monoclinic VSbO5 (Cc, no. 9)
functional: r2SCAN+U
net magnetic moment μ: 0.00 μB per atom

monoclinic TiNb8C6As4 (P2/m, no. 10)
functional: DFT-r2SCAN
net magnetic moment μ: 0.00 μB per atom

trigonal hafnium mercury carbide (Hf9Hg5C8) (P-3m1, no. 164)
functional: DFT-r2SCAN
net magnetic moment μ: 0.00 μB per atom

rhombohedral lanthanum cobalt silicide (La2CoSi) (R3m, no. 160)
functional: r2SCAN+rVV10
net magnetic moment μ: 0.00 μB per atom

cubic Ni7Al intermetallic (Fm-3m, no. 225)
functional: DFT-r2SCAN
net magnetic moment μ: 0.50 μB per atom

Bi2HfS5 (Pnma)
functional: r2SCAN+rVV10
net magnetic moment μ: 0.00 μB per atom

AgGaAl2C (R-3m)
functional: DFT-r2SCAN
net magnetic moment μ: 0.00 μB per atom

ZrTiO4 (C2/c)
functional: r2SCAN+U
net magnetic moment μ: 0.00 μB per atom

Pb5Hf4ZrO15 (R3c)
functional: r2SCANh
net magnetic moment μ: 0.00 μB per atom

PbLu2UO8 (I-4m2)
functional: DFT-HSE06
net magnetic moment μ: 0.00 μB per atom

tetragonal ruthenium gallium aluminum germanide (Ru2GaAlGe) (I4_1/amd, no. 141)
functional: DFT-r2SCAN
net magnetic moment μ: 0.00 μB per atom

trigonal sodium zirconium carbide (NaZr6C2) (P-3m1, no. 164)
functional: DFT-r2SCAN
remark: the magnetic order is undecided
net magnetic moment μ: 0.05 μB per atom

tetragonal SrTb3Sc2Mg2Ge4H3 (P4/nmm, no. 129)
functional: DFT-r2SCAN
remark: 4f moments left out
net magnetic moment μ: 0.00 μB per atom

orthorhombic Lu2Hf3ZrC3N3 (Pmma, no. 51)
functional: DFT-r2SCAN
net magnetic moment μ: 0.00 μB per atom

Rb12AuU5Br36 (P-1)
functional: r2SCAN+U
remark: the magnetic order is undecided
net magnetic moment μ: 0.17 μB per atom

tetragonal Mg5Tl2In12Si5Sb4P20 (I-42m, no. 121)
functional: DFT-r2SCAN
net magnetic moment μ: 0.00 μB per atom

trigonal copper platinum rhodium telluride (Cu3Pt2RhTe6) (P-31m, no. 162)
functional: r2SCAN+D4
net magnetic moment μ: 0.00 μB per atom

orthorhombic Cs5BC5 (C222_1, no. 20)
functional: r2SCAN+rVV10
remark: the magnetic order is undecided
net magnetic moment μ: 0.04 μB per atom

monoclinic K2Na2GaVN4 (P2_1/c, no. 14)
functional: DFT-r2SCAN
net magnetic moment μ: 0.00 μB per atom

monoclinic silver zirconium oxide (Ag2ZrO3) (C2/m, no. 12)
functional: DFT-HSE06
net magnetic moment μ: 0.00 μB per atom

orthorhombic titanium molybdenum nitride (Ti3MoN4) (Cmmm, no. 65)
functional: DFT-r2SCAN
net magnetic moment μ: 0.00 μB per atom

tetragonal cesium magnesium telluride (Cs2Mg19Te20) (P-4m2, no. 115)
functional: r2SCAN+rVV10
net magnetic moment μ: 0.00 μB per atom

tetragonal BeGa2GeAs4 (I-42m, no. 121)
functional: DFT-HSE06
net magnetic moment μ: 0.00 μB per atom

monoclinic tin oxide (SnO2) (C2/m, no. 12)
functional: r2SCAN0
net magnetic moment μ: 0.00 μB per atom